Calculated properties

HSE06 predicts that the v_{O}-H_{i} associate in monoclinic ZrO2 (#14) (charge -2, spin 1/2, on the O site with 4 Zr at a mean 2.21 Å, about C1 symmetry, nucleus: Zr with 6 O at 2.11 to 2.29 Å, with the most spin) (remark: hardly checked against measurements for such a metal; much of the isotropic part may be the PAW potential's error; the isotropic part is numerically unsure by about 3 MHz; the orbital term is left out, and may be large; the isotropic part lacks core polarization) has a principal ⁹¹Zr hyperfine value (smallest in size) of 17.7 MHz, a principal ⁹¹Zr hyperfine value (middle in size) of 26.2 MHz and a principal ⁹¹Zr hyperfine value (largest in size) of 45.0 MHz.

HSE06 gives Ti on Hf's site in HfZrO4 (Pc) (polar orthorhombic phase, Hf and Zr in alternate (001) planes, charge -1, spin 1/2, about C1 symmetry, nucleus: Zr with 7 O at 2.05 to 2.25 Å, 3.42 Å from the atom with the most spin) (remark: hardly checked against measurements for such a metal; the isotropic part is numerically unsure by about 3 MHz; the isotropic part lacks core polarization) a principal ⁹¹Zr hyperfine value (smallest in size) of -4.22 MHz, a principal ⁹¹Zr hyperfine value (middle in size) of -4.73 MHz and a principal ⁹¹Zr hyperfine value (largest in size) of -5.01 MHz.